Computed values

- Ti₅Ir₆Zn (Immm): r²SCAN interband contribution to ε_2 at 3 eV 26, interband contribution to ε_2 at 5 eV 13
- NdCo₄B (P6/mmm): r²SCAN interband contribution to ε_2 at 0.5 eV 85, interband contribution to ε_2 at 0.75 eV 57, interband contribution to ε_2 at 1 eV 44, interband contribution to ε_2 at 1.25 eV 33, interband contribution to ε_2 at 1.5 eV 31, interband contribution to ε_2 at 2 eV 23